Simulation summary

compound & system & theory & remark & result \\
\hline
cleavage of SiH4* into SiH3* + H* on a δ-Ni2Si(100) slab (cell axes b < a < c) terminated by Ni and pre-covered by 5.7 Cl per nm² & 1.05 nm² cell & harmonic transition-state theory on RPBE//rev-vdW-DF2 & - & log10 of the forward rate constant in s⁻¹ at 200 °C 8.4; log10 of the forward rate constant in s⁻¹ at 300 °C 9.2; log10 of the forward rate constant in s⁻¹ at 400 °C 9.8; log10 of the reverse rate constant in s⁻¹ at 300 °C, per site at unit coverages 8.2; common logarithm of the reaction probability per surface collision from the gas phase at 300 °C, layer blocking not included -1.6 \\
reaction Ru(dmbd)(CO)3* → Ru(CO)3* + dmbd* on Ru(10-15) precovered with 1.2 dmbd per nm² & 1.69 nm² cell, dmbd: 2,3-dimethylbutadiene & harmonic transition-state theory on r²SCAN+rVV10//rev-vdW-DF2 & the same calculation in rev-vdW-DF2 missed its lab check on clean surfaces' barriers; an adsorbed state may be short-lived; may be too fast, as any rise to the separated fragments isn't counted & log10 of the forward rate constant in s⁻¹ at 200 °C 9.1; log10 of the forward rate constant in s⁻¹ at 300 °C 9.7; log10 of the forward rate constant in s⁻¹ at 400 °C 10.1 \\
reaction Ir(Me-amd)(CO)2* → Ir(CO)2* + Me-amd* on Ir(111) precovered with 7.4 Si per nm² & 1.61 nm² cell, Me-amd: N,N'-dimethylacetamidinate & harmonic transition-state theory on rev-vdW-DF2 & this method missed its lab check on clean surfaces' barriers; the surface itself rearranges; the barrier may be far too high, as the path may not begin at the reactant's lowest pose; the path may rise further; only an estimate, as no saddle converged; may be too fast, as any rise to the separated fragments isn't counted & log10 of the forward rate constant in s⁻¹ at 200 °C -1.0; log10 of the forward rate constant in s⁻¹ at 300 °C 1.6; log10 of the forward rate constant in s⁻¹ at 400 °C 3.4 \\
the reaction Hf(CH3O)(MeCp)2(CH3)(NH2)* → Hf(CH3O)(MeCp)2(CH3)(NH)* + H* on Hf/N-terminated HfN(100) & - & harmonic transition-state theory on optB88-vdW//rev-vdW-DF2 & the same calculation in rev-vdW-DF2 missed its lab check on barriers; DFT didn't follow the whole path & log10 of the forward rate constant in s⁻¹ at 200 °C 3.1; log10 of the forward rate constant in s⁻¹ at 300 °C 4.9; log10 of the forward rate constant in s⁻¹ at 400 °C 6.1; log10 of the reverse rate constant in s⁻¹ at 300 °C, per site at unit coverages 1.5 \\
Ir(CH2CHCH2)* → Ir* + CH2CHCH2* step on an IrSi(011) surface (b < a < c) terminated by Si and precovered with 15.3 Si atoms per nm² & 1.57 nm² cell & harmonic transition-state theory on rev-vdW-DF2 & this method missed its lab check on clean surfaces' barriers; the surface itself rearranges; an adsorbed state may be short-lived; the layer is metastable; no saddle was found on the path & log10 of the forward rate constant in s⁻¹ at 200 °C 8.1; log10 of the forward rate constant in s⁻¹ at 300 °C 9.3; log10 of the forward rate constant in s⁻¹ at 400 °C 9.9; log10 of the reverse rate constant in s⁻¹ at 300 °C, per site at unit coverages 13.0 \\
the reaction CH2CNH* → CH2CN* + H* on Ni/Si-terminated NiSi(010) (axes b < a < c) & - & harmonic transition-state theory on RPBE//rev-vdW-DF2 & - & log10 of the forward rate constant in s⁻¹ at 200 °C 0.2; log10 of the forward rate constant in s⁻¹ at 300 °C 2.4; log10 of the forward rate constant in s⁻¹ at 400 °C 4.0; log10 of the reverse rate constant in s⁻¹ at 300 °C, per site at unit coverages 5.4; log10 of the reaction probability per gas-surface collision at 300 °C -0.3 \\
elementary step TaCl5* → TaCl4* + Cl* on TaSi2(10-12) (Si termination) with CH3 pre-adsorbed at 6.5 per nm² & 1.53 nm² cell & harmonic transition-state theory on rev-vdW-DF2 & this method missed its lab check on clean surfaces' barriers; the surface itself rearranges; the layer rearranges into a higher form than its reference, and a lower one may exist; getting through the layer probably has a higher barrier; no saddle, and the path may rise further; may be too fast, as any rise to the separated fragments isn't counted & log10 of the forward rate constant in s⁻¹ at 200 °C 2.9; log10 of the forward rate constant in s⁻¹ at 300 °C 4.1; log10 of the forward rate constant in s⁻¹ at 400 °C 5.0; common logarithm of the reaction probability per surface collision from the gas phase at 300 °C, layer blocking not included -7.4 \\
*CH3N(CH3)NH → *CH3N(CH2)NH + *H over Pt(111) & - & harmonic transition-state theory on optB88-vdW//rev-vdW-DF2 & the same calculation in rev-vdW-DF2 missed its lab check on barriers; the barrier may be too low, as DFT didn't follow the whole path & log10 of the forward rate constant in s⁻¹ at 200 °C 6.3; log10 of the forward rate constant in s⁻¹ at 300 °C 7.8; log10 of the forward rate constant in s⁻¹ at 400 °C 8.9; log10 of the reverse rate constant in s⁻¹ at 300 °C, per site at unit coverages 7.9 \\
reaction Al(hfac)I* → AlI* + hfac* on Al/Cu-terminated η2-CuAl(001) (axes b < c < a) & hfac: hexafluoroacetylacetonate & harmonic transition-state theory on RPBE//rev-vdW-DF2 & the barrier may be too low, as DFT didn't follow the whole path & log10 of the forward rate constant in s⁻¹ at 200 °C -0.5; log10 of the forward rate constant in s⁻¹ at 300 °C 1.9; log10 of the forward rate constant in s⁻¹ at 400 °C 3.7; log10 of the reverse rate constant in s⁻¹ at 300 °C, per site at unit coverages 7.1 \\
CH3C(CH2)NCCH3* → CH3CNC(CH2)CH2* + H*, Al/Cu-terminated θ-CuAl2(101) & - & harmonic transition-state theory on optB88-vdW//rev-vdW-DF2 & the same calculation in rev-vdW-DF2 missed its lab check on barriers & log10 of the forward rate constant in s⁻¹ at 200 °C 3.9; log10 of the forward rate constant in s⁻¹ at 300 °C 5.5; log10 of the forward rate constant in s⁻¹ at 400 °C 6.7; log10 of the reverse rate constant in s⁻¹ at 300 °C, per site at unit coverages 5.3 \\
formation of Rh(CO)2* and CH2CHCH2* from Rh(CH2CHCH2)(CO)2* on the Al/Rh-terminated (110) facet of RhAl already carrying 15.8 Rh adatoms per nm² & 1.01 nm² cell & harmonic transition-state theory on rev-vdW-DF2 & this method missed its lab check on clean surfaces' barriers; it may split as it lands; the saddle is mainly another motion than the bond's breaking; may be too fast, as any rise to the separated fragments isn't counted & log10 of the forward rate constant in s⁻¹ at 200 °C -0.7; log10 of the forward rate constant in s⁻¹ at 300 °C 1.6; log10 of the forward rate constant in s⁻¹ at 400 °C 3.3 \\
cleavage of CH3 from Si(CH3)3(OC(CF3)(CHC(CF3)(O))) to form Si(CH3)2(OC(CF3)(CHC(CF3)(O))) on Cu(111) (reactant and both products adsorbed) & - & harmonic transition-state theory on rev-vdW-DF2 & this method missed its lab check on barriers & log10 of the forward rate constant in s⁻¹ at 200 °C -5.3; log10 of the forward rate constant in s⁻¹ at 300 °C -2.2; log10 of the forward rate constant in s⁻¹ at 400 °C 0.1; log10 of the reverse rate constant in s⁻¹ at 300 °C, per site at unit coverages 3.1; log10 of the reaction probability per gas-surface collision at 300 °C -14.9 \\
H2O2* → OOH* + H* on Mo(110) precovered with 12.5 CO/nm² & 1.12 nm² cell & harmonic transition-state theory on optB88-vdW//rev-vdW-DF2 & the same calculation in rev-vdW-DF2 missed its lab check on clean surfaces' barriers; the barrier may be far too high, as the path may not begin at the reactant's lowest pose; only an estimate, as no saddle converged; may be too fast, as any rise to the separated fragments isn't counted; a reactant or product has no intact minimum & log10 of the forward rate constant in s⁻¹ at 200 °C 8.1; log10 of the forward rate constant in s⁻¹ at 300 °C 9.0; log10 of the forward rate constant in s⁻¹ at 400 °C 9.7 \\
elementary step CH3CHCH2* → CH2CHCH2* + H* on the Pt-precovered (12.7 per nm²) Si-terminated PtSi(011) surface, axes b < a < c & 1.58 nm² cell & harmonic transition-state theory on r²SCAN+rVV10//rev-vdW-DF2 & the same calculation in rev-vdW-DF2 missed its lab check on clean surfaces' barriers; the surface itself rearranges; the layer rearranges into a lower form than its reference; the layer has a lower arrangement that the search missed; counts from the reactant's rearranged layer; the layer is metastable & log10 of the forward rate constant in s⁻¹ at 200 °C 6.5; log10 of the forward rate constant in s⁻¹ at 300 °C 7.6; log10 of the forward rate constant in s⁻¹ at 400 °C 8.3 \\
conversion of adsorbed cyclic CCHCHCHCH into adsorbed CHCHCHCCH on NiAl(100) with Al termination & - & harmonic transition-state theory on optB88-vdW//rev-vdW-DF2 & the same calculation in rev-vdW-DF2 missed its lab check on barriers & log10 of the forward rate constant in s⁻¹ at 200 °C -1.2; log10 of the forward rate constant in s⁻¹ at 300 °C 1.3; log10 of the forward rate constant in s⁻¹ at 400 °C 3.1; log10(k_rev/s⁻¹) at 300 °C -2.1 \\
CH3O* → HCHO* + H* on the Al-terminated Ni2Al3(10-11) surface & - & harmonic transition-state theory on optB88-vdW//rev-vdW-DF2 & the same calculation in rev-vdW-DF2 missed its lab check on barriers; the saddle is mainly another motion than the bond's breaking & log10 of the forward rate constant in s⁻¹ at 200 °C -2.4; log10 of the forward rate constant in s⁻¹ at 300 °C 0.3; log10 of the forward rate constant in s⁻¹ at 400 °C 2.2; log10 of the reverse rate constant in s⁻¹ at 300 °C, per site at unit coverages 0.2 \\
dissociation of adsorbed AlBr2I into AlBr2* and I* on Al-terminated ZrAl3(110) (D0₂₃ structure) & - & harmonic transition-state theory on rev-vdW-DF2 & this method missed its lab check on barriers; the saddle is mainly another motion than the bond's breaking & log10 of the forward rate constant in s⁻¹ at 200 °C 11.9; log10 of the forward rate constant in s⁻¹ at 300 °C 11.9; log10 of the forward rate constant in s⁻¹ at 400 °C 12.0; log10 of the reverse rate constant in s⁻¹ at 300 °C, per site at unit coverages 10.3; log10 of the reaction probability per gas-surface collision at 300 °C 0.0 \\
the reaction SiHCl* → SiCl* + H* on Mo/Si-terminated tetragonal MoSi2(110) & - & harmonic transition-state theory on RPBE//rev-vdW-DF2 & no saddle was found on the path & log10 of the forward rate constant in s⁻¹ at 200 °C 13.0; log10 of the forward rate constant in s⁻¹ at 300 °C 13.1; log10 of the forward rate constant in s⁻¹ at 400 °C 13.1; log10 of the reverse rate constant in s⁻¹ at 300 °C, per site at unit coverages 12.6 \\
surface reaction SiH2Cl2_ad → SiHCl2_ad + H_ad on Si-terminated WSi2(112) (tetragonal phase) in the presence of 14.5 coadsorbed O per nm² & 1.24 nm² cell & harmonic transition-state theory on RPBE//rev-vdW-DF2 & the surface itself rearranges; it may split as it lands; the layer has a lower arrangement that the search missed; the barrier may be too high, as the path starts above the reactants' lowest state; the layer rearranges into a higher form than its reference, and a lower one may exist; may include a further rebuilding of the surface; the reactant is unbound in this method, so this means little & log10 of the forward rate constant in s⁻¹ at 200 °C -17.0; log10 of the forward rate constant in s⁻¹ at 300 °C -11.9; log10 of the forward rate constant in s⁻¹ at 400 °C -8.3 \\
reaction Rh(C2H4)2(Cp)* → Rh(C2H4)(Cp)* + C2H4* on Rh(211) precovered with 7.9 NH per nm² & 1.78 nm² cell & harmonic transition-state theory on rev-vdW-DF2 & this method missed its lab check on clean surfaces' barriers; the layer rearranges into a higher form than its reference, and a lower one may exist; may be too fast, as any rise to the separated fragments isn't counted & log10 of the forward rate constant in s⁻¹ at 200 °C 1.7; log10 of the forward rate constant in s⁻¹ at 300 °C 3.3; log10 of the forward rate constant in s⁻¹ at 400 °C 4.4 \\
SiH3Br* → SiH2Br* + H* on Si-terminated HfSi(210) (b < c < a) & - & harmonic transition-state theory on r²SCAN+rVV10//rev-vdW-DF2 & the same calculation in rev-vdW-DF2 missed its lab check on barriers; it probably has a faster way to split & log10 of the forward rate constant in s⁻¹ at 200 °C 9.4; log10 of the forward rate constant in s⁻¹ at 300 °C 10.1; log10 of the forward rate constant in s⁻¹ at 400 °C 10.6; log10 of the reverse rate constant in s⁻¹ at 300 °C, per site at unit coverages 10.4; log10 of the reaction probability per gas-surface collision at 300 °C 0.0 \\
Cl elimination from adsorbed SiH2Cl2 to adsorbed SiH2Cl on Si-terminated CoSi2(111) already carrying 9.0 Cl/nm² & 1.12 nm² cell & harmonic transition-state theory on rev-vdW-DF2 & this method missed its lab check on clean surfaces' barriers; the surface itself rearranges; the barrier may be too high, as the path starts above the reactants' lowest state; may include a further rebuilding of the surface & log10 of the forward rate constant in s⁻¹ at 200 °C -24.7; log10 of the forward rate constant in s⁻¹ at 300 °C -18.6; log10 of the forward rate constant in s⁻¹ at 400 °C -14.3 \\
reaction Al(CH3CH(CH2)CH3)(EtCp)* → Al(EtCp)* + CH3CH(CH2)CH3* on Al-terminated RuAl(100) & - & harmonic transition-state theory on rev-vdW-DF2 & this method missed its lab check on barriers & log10 of the forward rate constant in s⁻¹ at 200 °C 5.2; log10 of the forward rate constant in s⁻¹ at 300 °C 6.9; log10 of the forward rate constant in s⁻¹ at 400 °C 8.0; log10 of the reverse rate constant in s⁻¹ at 300 °C, per site at unit coverages 9.6 \\
the reaction Mo(cyclo[CCHCHCHCHCH])* → Mo* + cyclo[CCHCHCHCHCH]* on Si-terminated Mo5Si3(110) & - & harmonic transition-state theory on RPBE//rev-vdW-DF2 & DFT didn't follow the whole path; the saddle is mainly another motion than the bond's breaking & log10 of the forward rate constant in s⁻¹ at 200 °C -8.8; log10 of the forward rate constant in s⁻¹ at 300 °C -4.8; log10 of the forward rate constant in s⁻¹ at 400 °C -2.1; log10 of the reverse rate constant in s⁻¹ at 300 °C, per site at unit coverages 3.3 \\